Simulation summary

formula & system & theory & remark & Zr 3d5/2 binding energy shift relative to the substrate peak [eV] & Zr 3d5/2 CLS in the initial-state approximation, relative to the substrate peak [eV] & ΔBE_final(Zr 3d5/2) vs. substrate peak [eV] \\
\hline
pristine monoclinic ZrO$_{2}$($\bar{1}$11) & surface Zr atom (bonded to 6 O, and to O of the adsorbate; 1.0 Å below the adsorbate-free surface's top heavy atom; one of 2 alike) beside intact adsorbed acetylacetone (enol), adsorbed at an areal density of 0.75/nm² & r2SCAN ΔSCF on r2SCAN+rVV10 geometries & its lab check passed, but had no case like this; at best metastable, as a reacted form is lower; less sure for a transition metal in a compound & 0.05 & 0.05 & 0.00 \\